formula, space group, method, result
ordered NaTaSe0.5S1.5, "P3m1, No. 156", r2SCAN meta-GGA, energy spacing of the two uppermost valence bands 0.70 eV
ordered Rb1.5K0.5LiBi, "P3m1, No. 156", r2SCAN+rVV10, energy spacing of the two uppermost valence bands 0.00 eV
beta-lithium orthophosphate, -, r2SCAN meta-GGA, B_0 77 GPa
VMn2Pd9, "P4/mmm, No. 123", r2SCAN meta-GGA, density of states at the Fermi level 0.73 per eV per atom